First-principles data

r²SCAN predicts that a LaZn2Al2(112) slab (space group I4/mmm) (remark: on (112), with the saddle 0.78 eV below the gas) has an energy barrier for dissociating gaseous CO2 on the surface (r²SCAN) of 0.00 eV. r²SCAN predicts that Fe6AlSn (space group P4/mmm) has an average vacancy-set energy of 0.80 eV. r²SCAN gives PtSnO4 (space group P2/m) a high-frequency dielectric constant ε_∞ (r2SCAN) of 6.54. r²SCAN gives CaNiGe (space group Pnma) a net spin moment of 0.00 μB per atom. r²SCAN predicts that a Nb6RhAu(100) slab (space group Pm-3) has a surface energy σ of 2.47 J/m2. r²SCAN gives the (101) surface of ScPd6Sn (space group P4/mmm) an E_vac − E_F of 4.18 eV. r²SCAN gives a TiWTc2(110) slab (space group Fm-3m) a surface energy σ of 3.19 J/m2. r²SCAN gives a neutral O vacancy in Mg3IrO6 (space group R-3) a total magnetic moment change ΔM upon vacancy formation of 0.00 Bohr magnetons. r2SCAN+rVV10 gives InSb-IV (space group Cmcm) a B_0 of 43 GPa. Experimentally, InSb (F-43m) has a bulk modulus of 46.2 GPa. HSEsol predicts that rock salt lead telluride (space group Fm-3m) has a theoretical min. direct gap of 1.03 eV, a density of 8.32 g/cm³ and an energy relative to competing phases of -256 meV per atom. Measurements on it find a smallest direct gap of 0.32 eV (rocksalt, 300 K, direct) and a density of 8.16 g/cm³ (given as specific gravity). r²SCAN predicts that the (110) surface of CuNi3O6 (space group Cmmm) has a surface energy σ of 1.18 J/m2. r2SCAN+rVV10 predicts that Sb2Se2S (space group Pnma) has a formation enthalpy of -0.29 eV per atom. r²SCAN predicts that a Ca2MnPt2(112) slab (space group Immm) has a surface energy σ of 1.01 J/m2. HSE gives paraelectric tin thiohypodiphosphate a theoretical min. direct gap of 2.56 eV and a theoretical band-gap energy (incl. SOC) of 2.39 eV. r2SCAN+rVV10 gives Cs2(SH)I (space group P2_1/m) a theoretical E_g of 3.85 eV. r2SCAN+rVV10 predicts that Sn3Ge (space group P-4m2) has a net spin moment of 0.00 μB per atom.